First-principles data

monoclinic zirconium dioxide, oxygen monovacancy adjacent to niobium replacing zirconium (V_O–Nb_Zr) / PBE0 / Eb (positive means attraction) for Nb_Zr (q = +1) + V_O (q = +2) -> (Nb_Zr-V_O) (q = +3) -0.22 eV / Eb (positive means attraction) for Nb_Zr (q = +1) + V_O (q = +1) -> (Nb_Zr-V_O) (q = +2) 0.33 eV / Eb (positive means attraction) for Nb_Zr (q = 0) + V_O (q = +1) -> (Nb_Zr-V_O) (q = +1) 0.41 eV / Eb (positive means attraction) for Nb_Zr (q = 0) + V_O (q = 0) -> (Nb_Zr-V_O) (q = 0) 0.55 eV / Eb (positive means attraction) for Nb_Zr (q = -1) + V_O (q = 0) -> (Nb_Zr-V_O) (q = -1) 0.46 eV / Eb (positive means attraction) for Nb_Zr (q = -1) + V_O (q = -1) -> (Nb_Zr-V_O) (q = -2) 0.29 eV